First-principles data

| compound | system | functional | remark | transition level above valence band of 4H-SiC (0/-1) [eV] | transition level below conduction band of 4H-SiC (0/-1) [eV] | transition level above valence band of amorphous SiO2 (0/-1) [eV] | transition level below conduction band of amorphous SiO2 (0/-1) [eV] |
|---|---|---|---|---|---|---|---|
| interstitial O near SiO2 on the (0001)/(000-1) faces of 4H-SiC, model 3 | 0.3 Å into the 4H-SiC from interface 1, the Si face, (0001), of 4H-SiC against SiO2, bonded to 2 Si at charge 0, bonded to 2 Si at charge -2 | HSE06 | one site in one model; a metastable level; the defect moves or rebonds away from this site; its depth differs with its charge; this method missed its lab check | 1.87 | 1.26 | 4.48 | 2.99 |